HSE06 (relaxed in HSE06) run on interstitial O in a-InGaZnO4 cooled at a rate of 270 K ps⁻¹, local structure when q = 0: peroxide unit, one O bound to Ga/Zn at 1.95/2.02 Å, the other to Zn/In at 1.95/2.15 Å (remark: a learned potential made the glass; not checked against measurements, and a related check on crystals missed; one site in one model) finished: (0/-1) acceptor level below the conduction band = 0.64 eV, (-1/-2) double acceptor level below the conduction band = 1.40 eV, (0/-2) transition level above the valence band = 1.56 eV, acceptor ionization energy (0/-1) = 1.94 eV, (-1/-2) double acceptor level above the valence band = 1.18 eV
DD-PBE0 run on interstitial H in amorphous In-Ga-Zn oxide (In:Ga:Zn = 1:3:6), 154-atom sample no. 6 (remark: a learned potential made the glass; not checked against measurements) finished: depth of the (+1/-1) level below the conduction band edge with each charge state at its most stable site and only the hydride counted at -1 = -0.17 eV, CTL (+1/-1) depth from the CBM, most stable site at each charge = 0.15 eV
HISS run on N on O's site in amorphous In-Ga-Zn oxide (In:Ga:Zn = 5:1:6), at an O site originally bonded to Zn at 1.91 Å, Zn at 1.93 Å, Zn at 1.94 Å, Zn at 1.98 Å (remark: a learned potential made the glass; not checked against measurements, and a related check on crystals missed; one site in one model) finished: (+1/-1) transition level below the conduction band = 1.45 eV, (+1/-1) transition level above the valence band = 1.58 eV
DFT-HSE06 run on interstitial O in amorphous In-Ga-Zn-O with an In:Ga:Zn atomic ratio of 2:1:1, peroxide site, bond lengths at q = 0: O–In 2.12 and 2.22 Å on one end, O–Zn 2.01 Å and O–In 2.16 Å on the other (remark: a learned potential made the glass; not checked against measurements, and a related check on crystals missed; the RPA puts such levels lower in energy; one site in one model) finished: (0/-2) transition level below the conduction band = 0.33 eV